Relaxed structures from a DFT study of interstitial Cl at the 90° Shockley partial in Ge (Fd-3m)

They can include metastable forms and reference structures, such as a clean host or a free molecule. Learned potentials proposed many of the starting structures, and made any amorphous part.

The defect in the dipole's cell (ClGe576, net moment 1 μB), relaxed in r2SCAN:
577
Lattice="19.6666 -19.7399 -0.006 21.9507 19.7399 -0.0039 0 0 16.0607" pbc="T T T"
Ge 24.118 -13.559 0.039
Ge 19.525 -12.73 0.039
Ge 26.382 -12.688 0.029
Ge 12.464 -10.277 0.035
Ge 19.477 -10.27 -0.004
Ge 14.804 -9.445 -0.002
Ge 10.13 -6.043 0.05
Ge 32.114 3.536 0.035
Ge 32.099 6.051 0.049
Ge 34.431 6.961 0.05
Ge 27.408 9.46 0
Ge 22.742 10.284 -0.005
Ge 29.751 10.289 0.032
Ge 15.833 12.71 0.026
Ge 22.711 12.745 0.036
Ge 18.103 13.572 0.037
Ge 25.024 13.565 0.046
Ge 21.959 -16.857 0.1
Ge 17.382 -16.008 0.118
Ge 17.219 -13.551 0.053
Ge 7.798 -6.947 0.053
Ge 10.117 -3.52 0.071
Ge 33.163 -2.994 0.089
Ge 5.279 -2.872 0.112
Ge 9.044 3.03 0.113
Ge 4.557 3.728 0.099
Ge 18.008 16.024 0.091
Ge 24.924 16.025 0.09
Ge 20.281 16.861 0.096
Ge 39.638 -0.418 0.174
Ge 2.601 0.421 0.193
Ge 37.283 0.408 0.225
Ge 37.056 2.88 0.162
Ge 4.951 -0.411 0.263
Ge 32.713 -0.605 0.491
Ge 9.486 0.652 0.546
Ge 30.342 -0.639 1.502
Ge 11.855 0.67 1.494
Ge 16.423 -0.415 1.771
Ge 23.373 -0.409 1.843
Ge 18.775 0.414 1.841
Ge 25.733 0.417 1.788
Ge 29.781 -10.221 1.939
Ge 32.086 -7.079 1.932
Ge 25.232 -6.985 1.944
Ge 20.662 -6.163 1.946
Ge 27.531 -6.179 1.921
Ge 20.763 -3.702 1.906
Ge 27.587 -3.739 1.883
Ge 13.719 -3.63 1.901
Ge 29.901 -3.025 1.863
Ge 16.118 -2.865 1.897
Ge 23.095 -2.861 1.898
Ge 19.064 2.867 1.903
Ge 26.062 2.865 1.895
Ge 12.301 3.051 1.864
Ge 28.481 3.631 1.881
Ge 21.388 3.712 1.925
Ge 14.61 3.76 1.878
Ge 14.675 6.2 1.921
Ge 21.53 6.173 1.949
Ge 16.973 7.006 1.943
Ge 10.127 7.105 1.938
Ge 12.435 10.246 1.942
Ge 16.015 -12.742 2.049
Ge 22.975 -12.727 2.041
Ge 15.981 -10.27 2.01
Ge 22.929 -10.273 1.996
Ge 18.309 -9.452 1.996
Ge 11.292 -9.423 2.043
Ge 25.217 -9.43 1.984
Ge 18.334 -6.988 1.954
Ge 11.302 -6.914 2.045
Ge 34.356 -6.229 2.032
Ge 13.659 -6.115 1.96
Ge 28.547 6.116 1.955
Ge 7.859 6.258 2.048
Ge 30.908 6.919 2.038
Ge 23.863 7 1.961
Ge 30.923 9.429 2.038
Ge 16.996 9.452 1.983
Ge 23.903 9.464 1.999
Ge 19.288 10.29 1.994
Ge 26.234 10.28 2.013
Ge 19.251 12.745 2.038
Ge 26.212 12.752 2.049
Ge 21.546 13.571 2.049
Ge 18.54 -16.848 2.125
Ge 20.818 -16.014 2.108
Ge 13.691 -13.585 2.066
Ge 20.687 -13.559 2.052
Ge 6.587 -6.148 2.067
Ge 34.293 -3.796 2.088
Ge 6.509 -3.673 2.105
Ge 36.524 -2.882 2.099
Ge 8.826 -2.77 2.118
Ge 33.398 2.775 2.098
Ge 5.705 2.894 2.115
Ge 35.726 3.682 2.094
Ge 7.921 3.827 2.109
Ge 21.444 16.026 2.096
Ge 23.736 16.854 2.105
Ge 1.488 -0.422 2.19
Ge 40.763 0.425 2.173
Ge 36.173 -0.428 2.262
Ge 6.059 0.442 2.295
Ge 33.788 0.333 2.445
Ge 8.435 -0.327 2.483
Ge 12.912 -0.312 3.577
Ge 29.278 0.312 3.604
Ge 15.303 0.427 3.749
Ge 19.905 -0.42 3.848
Ge 26.872 -0.415 3.767
Ge 28.637 -9.436 3.948
Ge 28.634 -7.017 3.933
Ge 30.948 -6.309 3.93
Ge 24.117 -6.145 3.946
Ge 30.952 -3.906 3.898
Ge 17.271 -3.699 3.908
Ge 24.215 -3.687 3.907
Ge 19.629 -2.875 3.908
Ge 26.534 -2.861 3.885
Ge 12.549 -2.762 3.898
Ge 22.257 0.424 3.854
Ge 29.648 2.764 3.892
Ge 15.646 2.873 3.88
Ge 22.55 2.878 3.909
Ge 17.956 3.704 3.906
Ge 24.918 3.702 3.912
Ge 11.258 3.935 3.898
Ge 18.081 6.162 3.946
Ge 11.264 6.337 3.934
Ge 13.576 7.044 3.933
Ge 26.385 -12.684 4.044
Ge 12.461 -10.284 4.047
Ge 19.473 -10.273 4.008
Ge 26.349 -10.251 3.995
Ge 14.8 -9.448 4.012
Ge 21.783 -9.444 3.997
Ge 14.823 -6.964 3.971
Ge 21.807 -6.984 3.957
Ge 17.175 -6.165 3.956
Ge 25.026 6.169 3.957
Ge 20.392 7.002 3.958
Ge 27.383 6.965 3.971
Ge 13.578 9.464 3.953
Ge 20.429 9.461 3.998
Ge 27.415 9.451 4.012
Ge 15.867 10.278 3.994
Ge 22.741 10.286 4.01
Ge 29.754 10.287 4.045
Ge 15.832 12.713 4.042
Ge 21.98 -16.857 4.113
Ge 17.313 -16.018 4.101
Ge 17.207 -13.557 4.06
Ge 24.123 -13.556 4.054
Ge 19.516 -12.734 4.05
Ge 7.798 -6.949 4.068
Ge 10.129 -6.044 4.064
Ge 10.115 -3.521 4.086
Ge 33.175 -3.003 4.117
Ge 5.28 -2.873 4.127
Ge 36.954 2.879 4.114
Ge 9.043 3.03 4.13
Ge 32.098 3.528 4.073
Ge 4.572 3.731 4.115
Ge 32.086 6.047 4.055
Ge 34.42 6.952 4.061
Ge 22.711 12.746 4.051
Ge 18.103 13.573 4.051
Ge 25.023 13.566 4.061
Ge 18.004 16.025 4.104
Ge 24.925 16.026 4.105
Ge 20.277 16.865 4.109
Ge 39.651 -0.411 4.184
Ge 2.601 0.42 4.206
Ge 37.302 0.42 4.24
Ge 4.951 -0.412 4.277
Ge 32.732 -0.621 4.533
Ge 9.485 0.651 4.562
Ge 11.854 0.669 5.511
Ge 30.363 -0.641 5.55
Ge 16.423 -0.415 5.778
Ge 18.777 0.415 5.841
Ge 25.746 0.413 5.801
Ge 27.532 -6.177 5.937
Ge 20.766 -3.701 5.918
Ge 27.59 -3.737 5.901
Ge 13.72 -3.63 5.913
Ge 29.904 -3.025 5.886
Ge 16.118 -2.864 5.907
Ge 23.098 -2.86 5.91
Ge 23.381 -0.408 5.852
Ge 19.071 2.867 5.9
Ge 26.066 2.862 5.914
Ge 12.3 3.05 5.882
Ge 28.481 3.63 5.916
Ge 21.399 3.711 5.906
Ge 14.608 3.76 5.896
Ge 14.674 6.2 5.936
Ge 15.982 -10.269 6.023
Ge 22.929 -10.273 6.009
Ge 29.781 -10.22 5.953
Ge 18.31 -9.452 6.01
Ge 25.217 -9.429 5.997
Ge 32.086 -7.075 5.951
Ge 18.335 -6.987 5.967
Ge 25.233 -6.985 5.958
Ge 20.663 -6.162 5.959
Ge 13.659 -6.115 5.973
Ge 28.549 6.115 5.976
Ge 21.534 6.173 5.957
Ge 30.91 6.919 6.049
Ge 16.972 7.008 5.958
Ge 23.867 6.997 5.967
Ge 10.127 7.106 5.953
Ge 16.995 9.453 5.998
Ge 23.904 9.462 6.01
Ge 12.434 10.249 5.959
Ge 19.288 10.291 6.01
Ge 26.236 10.277 6.022
Ge 18.529 -16.849 6.099
Ge 20.811 -16.015 6.1
Ge 13.693 -13.583 6.074
Ge 20.685 -13.56 6.061
Ge 16.017 -12.741 6.059
Ge 22.974 -12.728 6.053
Ge 11.292 -9.424 6.056
Ge 11.302 -6.914 6.058
Ge 34.357 -6.231 6.052
Ge 6.587 -6.149 6.081
Ge 34.296 -3.801 6.117
Ge 6.509 -3.673 6.121
Ge 36.526 -2.882 6.116
Ge 8.825 -2.77 6.133
Ge 33.402 2.777 6.122
Ge 5.706 2.894 6.134
Ge 35.725 3.685 6.109
Ge 7.922 3.828 6.128
Ge 7.859 6.259 6.063
Ge 30.923 9.429 6.053
Ge 19.251 12.746 6.054
Ge 26.213 12.751 6.062
Ge 21.546 13.572 6.063
Ge 21.443 16.027 6.108
Ge 23.735 16.855 6.118
Ge 1.489 -0.42 6.205
Ge 40.764 0.427 6.188
Ge 36.197 -0.427 6.264
Ge 6.057 0.441 6.311
Ge 8.433 -0.327 6.499
Ge 33.828 0.342 6.459
Ge 12.918 -0.311 7.591
Ge 29.269 0.278 7.646
Ge 26.857 -0.425 7.792
Ge 15.312 0.427 7.762
Ge 28.635 -7.019 7.947
Ge 30.948 -6.301 7.95
Ge 30.951 -3.896 7.924
Ge 17.267 -3.7 7.92
Ge 24.208 -3.693 7.921
Ge 19.622 -2.878 7.917
Ge 26.526 -2.87 7.902
Ge 12.552 -2.762 7.912
Ge 19.889 -0.423 7.852
Ge 22.232 0.42 7.85
Ge 29.651 2.732 7.913
Ge 15.657 2.873 7.891
Ge 22.51 2.876 7.907
Ge 17.972 3.701 7.914
Ge 24.857 3.704 7.891
Ge 11.258 3.936 7.915
Ge 11.264 6.338 7.95
Ge 13.577 7.043 7.948
Ge 19.476 -10.27 8.021
Ge 26.347 -10.253 8.009
Ge 14.804 -9.446 8.026
Ge 21.784 -9.445 8.01
Ge 28.636 -9.438 7.962
Ge 14.823 -6.963 7.984
Ge 21.805 -6.986 7.971
Ge 17.175 -6.165 7.968
Ge 24.114 -6.15 7.96
Ge 18.083 6.16 7.959
Ge 25.019 6.169 7.971
Ge 20.394 6.998 7.969
Ge 27.381 6.971 7.982
Ge 13.579 9.462 7.967
Ge 20.43 9.458 8.011
Ge 27.412 9.456 8.026
Ge 15.868 10.276 8.011
Ge 22.742 10.284 8.022
Ge 21.959 -16.857 8.123
Ge 17.363 -16.011 8.094
Ge 17.216 -13.552 8.068
Ge 24.119 -13.558 8.067
Ge 19.522 -12.731 8.062
Ge 26.383 -12.686 8.058
Ge 12.465 -10.279 8.061
Ge 7.799 -6.947 8.084
Ge 10.13 -6.043 8.078
Ge 10.117 -3.52 8.101
Ge 33.174 -2.98 8.136
Ge 5.279 -2.872 8.142
Ge 37.032 2.877 8.082
Ge 9.044 3.03 8.147
Ge 32.106 3.538 8.103
Ge 4.557 3.729 8.127
Ge 32.1 6.051 8.061
Ge 34.433 6.959 8.073
Ge 29.753 10.288 8.058
Ge 15.834 12.711 8.06
Ge 22.71 12.746 8.064
Ge 18.104 13.573 8.068
Ge 25.023 13.566 8.074
Ge 18.009 16.025 8.119
Ge 24.923 16.026 8.119
Ge 20.282 16.863 8.124
Ge 39.654 -0.415 8.201
Ge 2.598 0.421 8.222
Ge 4.949 -0.411 8.293
Ge 37.309 0.415 8.254
Ge 32.718 -0.588 8.514
Ge 9.486 0.651 8.577
Ge 11.857 0.669 9.525
Ge 30.346 -0.628 9.619
Ge 16.428 -0.414 9.795
Ge 25.675 0.393 9.798
Ge 28.343 3.653 9.817
Ge 27.577 -3.754 9.917
Ge 20.751 -3.705 9.93
Ge 13.722 -3.628 9.928
Ge 29.887 -3.021 9.91
Ge 16.122 -2.864 9.923
Ge 23.078 -2.872 9.92
Ge 23.328 -0.416 9.856
Ge 18.783 0.413 9.859
Ge 19.073 2.866 9.919
Ge 25.956 2.853 9.895
Ge 12.305 3.05 9.896
Ge 21.401 3.709 9.928
Ge 14.614 3.759 9.909
Ge 15.991 -10.258 10.036
Ge 22.924 -10.278 10.024
Ge 29.779 -10.22 9.968
Ge 18.316 -9.448 10.023
Ge 25.213 -9.436 10.011
Ge 32.087 -7.081 9.964
Ge 18.333 -6.985 9.981
Ge 25.224 -6.994 9.973
Ge 20.659 -6.166 9.972
Ge 27.525 -6.19 9.951
Ge 13.662 -6.113 9.987
Ge 33.59 2.789 10.041
Ge 28.535 6.128 9.999
Ge 14.676 6.198 9.951
Ge 21.53 6.171 9.973
Ge 30.914 6.916 10.048
Ge 16.975 7.004 9.973
Ge 23.86 6.998 9.98
Ge 10.125 7.106 9.969
Ge 16.997 9.45 10.013
Ge 23.902 9.463 10.025
Ge 12.435 10.245 9.972
Ge 19.289 10.288 10.024
Ge 26.232 10.281 10.036
Ge 18.519 -16.85 10.125
Ge 20.802 -16.018 10.123
Ge 13.722 -13.566 10.081
Ge 20.682 -13.562 10.077
Ge 16.038 -12.728 10.073
Ge 22.971 -12.732 10.068
Ge 11.296 -9.422 10.07
Ge 11.303 -6.912 10.074
Ge 34.356 -6.229 10.066
Ge 6.586 -6.148 10.096
Ge 34.298 -3.797 10.127
Ge 6.509 -3.673 10.136
Ge 36.53 -2.883 10.131
Ge 8.826 -2.77 10.148
Ge 5.699 2.894 10.147
Ge 35.865 3.705 10.074
Ge 7.917 3.827 10.141
Ge 7.857 6.258 10.078
Ge 30.921 9.431 10.069
Ge 19.252 12.744 10.068
Ge 26.211 12.754 10.077
Ge 21.546 13.571 10.079
Ge 21.444 16.027 10.125
Ge 23.735 16.855 10.134
Ge 1.487 -0.42 10.223
Ge 40.761 0.425 10.207
Ge 36.19 -0.428 10.28
Ge 6.056 0.442 10.326
Ge 8.433 -0.327 10.514
Ge 33.82 0.337 10.467
Ge 12.919 -0.312 11.607
Ge 28.966 0.098 11.632
Ge 26.638 -0.553 11.815
Ge 15.313 0.426 11.779
Ge 30.95 -3.918 11.928
Ge 17.272 -3.693 11.938
Ge 24.143 -3.748 11.938
Ge 26.444 -2.972 11.918
Ge 19.627 -2.875 11.938
Ge 12.553 -2.762 11.928
Ge 19.893 -0.421 11.877
Ge 22.238 0.42 11.883
Ge 28.805 2.543 11.918
Ge 15.658 2.872 11.908
Ge 22.515 2.875 11.937
Ge 17.972 3.699 11.933
Ge 24.864 3.707 11.939
Ge 11.259 3.935 11.927
Ge 19.467 -10.28 12.038
Ge 26.344 -10.255 12.025
Ge 21.773 -9.462 12.027
Ge 14.829 -9.421 12.042
Ge 28.632 -9.441 11.978
Ge 21.782 -7.009 11.987
Ge 28.63 -7.024 11.963
Ge 14.834 -6.945 12.001
Ge 30.944 -6.318 11.961
Ge 17.184 -6.156 11.986
Ge 24.084 -6.19 11.977
Ge 18.084 6.159 11.975
Ge 25.006 6.172 11.987
Ge 11.264 6.337 11.964
Ge 13.578 7.042 11.963
Ge 20.394 6.997 11.986
Ge 27.359 6.98 11.999
Ge 13.58 9.461 11.982
Ge 20.43 9.457 12.027
Ge 27.407 9.462 12.04
Ge 15.868 10.275 12.026
Ge 22.742 10.283 12.038
Ge 21.958 -16.858 12.141
Ge 17.346 -16.018 12.13
Ge 17.213 -13.558 12.089
Ge 24.117 -13.559 12.084
Ge 19.518 -12.738 12.08
Ge 26.38 -12.688 12.074
Ge 12.495 -10.234 12.079
Ge 7.799 -6.948 12.099
Ge 10.13 -6.043 12.094
Ge 10.117 -3.52 12.116
Ge 33.168 -2.994 12.144
Ge 37.004 2.879 12.147
Ge 4.556 3.728 12.144
Ge 32.873 3.821 12.146
Ge 32.148 6.187 12.092
Ge 34.498 7.019 12.093
Ge 29.751 10.287 12.075
Ge 15.834 12.71 12.073
Ge 22.711 12.745 12.08
Ge 18.105 13.572 12.082
Ge 25.023 13.566 12.091
Ge 18.01 16.024 12.133
Ge 24.924 16.027 12.135
Ge 20.282 16.864 12.14
Ge 5.279 -2.872 12.157
Ge 39.648 -0.413 12.221
Ge 2.596 0.42 12.239
Ge 9.043 3.03 12.16
Ge 4.948 -0.411 12.309
Ge 37.297 0.413 12.275
Cl 31.081 2.381 12.368
Ge 32.647 -0.614 12.495
Ge 9.487 0.652 12.592
Ge 30.276 -0.658 13.547
Ge 11.858 0.669 13.54
Ge 16.427 -0.414 13.814
Ge 27.566 -3.764 13.932
Ge 13.721 -3.629 13.946
Ge 29.876 -3.044 13.905
Ge 16.121 -2.864 13.941
Ge 23.074 -2.875 13.948
Ge 23.32 -0.421 13.903
Ge 18.782 0.413 13.881
Ge 25.658 0.395 13.856
Ge 19.073 2.866 13.939
Ge 12.305 3.05 13.91
Ge 14.614 3.759 13.924
Ge 22.922 -10.28 14.041
Ge 29.779 -10.221 13.983
Ge 18.319 -9.445 14.043
Ge 25.211 -9.439 14.029
Ge 32.086 -7.083 13.979
Ge 18.334 -6.984 14.001
Ge 25.221 -6.998 13.99
Ge 20.659 -6.166 13.992
Ge 27.521 -6.197 13.969
Ge 13.662 -6.114 14.005
Ge 20.749 -3.706 13.955
Ge 25.91 2.857 13.991
Ge 21.401 3.709 13.955
Ge 28.27 3.658 14.039
Ge 28.517 6.133 13.998
Ge 14.676 6.198 13.966
Ge 21.529 6.171 13.992
Ge 16.975 7.004 13.989
Ge 23.859 6.998 14.003
Ge 10.125 7.105 13.983
Ge 16.997 9.45 14.028
Ge 23.902 9.463 14.042
Ge 12.435 10.243 13.988
Ge 19.289 10.289 14.04
Ge 20.802 -16.019 14.143
Ge 13.732 -13.553 14.125
Ge 20.681 -13.563 14.096
Ge 16.047 -12.72 14.096
Ge 22.97 -12.733 14.086
Ge 15.995 -10.253 14.058
Ge 11.293 -9.423 14.089
Ge 11.302 -6.913 14.09
Ge 34.356 -6.232 14.079
Ge 6.586 -6.148 14.112
Ge 34.298 -3.8 14.137
Ge 36.53 -2.888 14.145
Ge 7.857 6.258 14.093
Ge 30.902 6.913 14.105
Ge 30.916 9.428 14.084
Ge 26.232 10.28 14.056
Ge 19.252 12.744 14.084
Ge 26.211 12.753 14.093
Ge 21.547 13.57 14.094
Ge 21.444 16.026 14.14
Ge 18.519 -16.85 14.154
Ge 6.509 -3.673 14.151
Ge 8.826 -2.77 14.163
Ge 1.486 -0.42 14.241
Ge 40.758 0.424 14.226
Ge 5.699 2.894 14.162
Ge 35.923 3.726 14.214
Ge 7.917 3.827 14.156
Ge 23.735 16.855 14.151
Ge 36.164 -0.438 14.292
Ge 6.058 0.442 14.34
Ge 33.666 2.824 14.282
Ge 33.78 0.325 14.438
Ge 8.434 -0.327 14.528
Ge 12.918 -0.311 15.623
Ge 29.23 0.299 15.628
Ge 26.834 -0.425 15.815
Ge 15.312 0.427 15.796
Ge 30.942 -3.91 15.936
Ge 26.52 -2.872 15.93
Ge 12.552 -2.761 15.945
Ge 19.884 -0.424 15.903
Ge 22.225 0.42 15.916
Ge 29.635 2.746 15.908
Ge 15.657 2.873 15.925
Ge 11.258 3.935 15.941
Ge 26.346 -10.255 16.041
Ge 21.785 -9.445 16.045
Ge 28.634 -9.442 15.995
Ge 14.823 -6.962 16.018
Ge 21.804 -6.986 16.004
Ge 28.632 -7.024 15.979
Ge 30.945 -6.313 15.974
Ge 17.174 -6.165 16.003
Ge 24.112 -6.151 15.993
Ge 17.265 -3.7 15.957
Ge 24.203 -3.695 15.954
Ge 19.62 -2.879 15.959
Ge 22.493 2.876 15.978
Ge 17.971 3.7 15.952
Ge 24.831 3.708 16.006
Ge 18.083 6.16 15.992
Ge 25.011 6.173 16.007
Ge 11.264 6.337 15.979
Ge 13.577 7.042 15.978
Ge 20.393 6.998 16.005
Ge 27.372 6.976 16.024
Ge 13.579 9.461 15.997
Ge 20.43 9.458 16.044
Ge 15.868 10.275 16.04
